Computed values

* thallium magnesium neptunium bromide (TlMgNpBr₆) (P3̄1c, no. 163), 237Np Mössbauer resonance: DFT-r2SCAN Np isomer shift δ (vs. NpAl₂) 29 mm/s
* lithium chromium neptunium sulfide (Li₃Cr₂NpS₆) (C2/m, no. 12), 237Np Mössbauer resonance: DFT-r2SCAN Np isomer shift δ (vs. NpAl₂) 14 mm/s
* Cs3PaNp2Se6 (C2/m), 237Np Mössbauer spectrum: r²SCAN+rVV10 Np isomer shift δ (vs. NpAl₂) 23 mm/s
* Na2NpSnO6 (P21/c), 237Np Mössbauer spectrum: DFT-r2SCAN Np isomer shift δ (vs. NpAl₂) -62 mm/s
* potassium neptunium vanadium chloride (KNpVCl₆) (P3̄1c, no. 163), 237Np Mössbauer resonance: DFT-r2SCAN Np isomer shift δ (vs. NpAl₂) 29 mm/s
* cesium actinium neptunium selenide (Cs₂Ac₂NpSe₆) (C2/m, no. 12), 237Np Mössbauer resonance: r²SCAN+rVV10 Np isomer shift δ (vs. NpAl₂) 0.00 mm/s
* TlNpGeSe3 (P21/m), 237Np Mössbauer spectrum: r²SCAN+rVV10 Np isomer shift δ (vs. NpAl₂) 21 mm/s
* sodium mercury neptunium bromide (NaHgNpBr₆) (P312, no. 149), 237Np Mössbauer resonance: DFT-r2SCAN Np isomer shift δ (vs. NpAl₂) 28 mm/s